Calculated properties

1. Ti3SiC2 in P63/mmc, Mn migration by the interstitial mechanism: r2SCAN Q_Bader(Mn), lowest-energy state -0.46 e, magnetic moment of the manganese atom in the minimum-energy configuration 2.09 μB, defect relaxation volume in the ground state 10.6 Å³, closest Mn-Si contact in the lowest-energy structure 2.23 Å, closest Mn-Ti contact in the lowest-energy structure 2.51 Å